DFT results

According to r2SCAN+rVV10, KCu4P2 (P63/mmc) has a net magnetic moment μ of 0.00 Bohr magnetons per atom. At the DFT (r2SCAN) level, C2 In3 Y7 (Cmmm) shows a net magnetic moment μ of 0.00 Bohr magnetons per atom. According to r2SCAN+rVV10, H2 K2 Pb1 S3 (P1) has a net magnetic moment μ of 0.00 Bohr magnetons per atom. According to DFT (r2SCAN), La2 Ni12 P5 (P21/m) has a net magnetic moment μ of 0.00 Bohr magnetons per atom. According to r2SCAN+rVV10, Se4 Sn1 Ta2 (R-3m) has a net magnetic moment μ of 0.00 Bohr magnetons per atom. According to DFT (r2SCAN), Ga6 Sc1 Th1 Y1 (P-6m2) has a net magnetic moment μ of 0.00 Bohr magnetons per atom. At the DFT (r2SCAN) level, CH2N2 (Fdd2) shows a net magnetic moment μ of 0.00 Bohr magnetons per atom. At the r2SCAN+rVV10 level, RbLiCl2 (P4/nmm) shows a net magnetic moment μ of 0.00 Bohr magnetons per atom. According to DFT (PBEsol), TaO(AsO4) (Pnma) has a net magnetic moment μ of 0.00 Bohr magnetons per atom. According to DFT (r2SCAN), In1 Li2 Sn1 (Fm-3m) has a net magnetic moment μ of 0.00 Bohr magnetons per atom. According to r2SCAN+U, Ca2CuFeO6 (R-3) has a net magnetic moment μ of 0.00 Bohr magnetons per atom. At the hybrid DFT (HSE06) level, calcite LuBO3 (R-3c) shows a net magnetic moment μ of 0.00 Bohr magnetons per atom. According to r2SCAN+rVV10, Li3AuS2 (R-3c) has a net magnetic moment μ of 0.00 Bohr magnetons per atom. According to r2SCAN+rVV10, Be10 P2 Se7 (P3m1) has a net magnetic moment μ of 0.00 Bohr magnetons per atom. At the DFT (PBEsol) level, Au5Ga4Sb3 (R-3m) shows a net magnetic moment μ of 0.00 Bohr magnetons per atom. At the DFT (r2SCAN) level, AgNbS2 (R3m) shows a net magnetic moment μ of 0.00 Bohr magnetons per atom.